Simulation summary

Calculations on antipolar orthorhombic (Pbca) HfO2 with Ti on 12.5% of the cation sites (clamped to the polar phase's (111) plane at +2% biaxial strain, in its own lowest orientation, one quasi-random Hf28Ti4O64 cell) with r2SCAN+rVV10 yield an effective CN of Ti of 6.3, a mean bond length around Ti of 2.052 Å, an effective CN of Hf of 6.8, a mean bond length around Hf of 2.144 Å, an effective CN of O of 3.4 and a mean bond length around O of 2.129 Å.